Calculated properties

With PBE, we obtain for delafossite AgLuO$_2$ (space group R-3m, No. 166) a computed lowest direct bandgap of 2.85 eV.

With HSE06, we obtain for ZnNi(CN)2 (space group P3m1) a computed lowest direct bandgap of 0.53 eV.